First-principles data

CoYTe in F-43m by r²SCAN => E_form -0.7 eV/atom
Ge2SeS in Pmc2_1 by rev-vdW-DF2 => E_form -0.3 eV/atom
Sc8C3S5 in R-3m by r²SCAN => E_form -1.7 eV/atom
BiPtBa in P-6m2 by r²SCAN+rVV10 => E_form -0.9 eV/atom
Ga2BiSb2 in P3m1 by r²SCAN => E_form -0.2 eV/atom
strontium pyroantimonate weberite by r²SCAN => E_form -2.3 eV/atom
Ti2BeO5 in Cmcm by r²SCAN => E_form -3.1 eV/atom
Mn5CuLiTe8 in P-42m by r²SCAN => E_form -0.4 eV/atom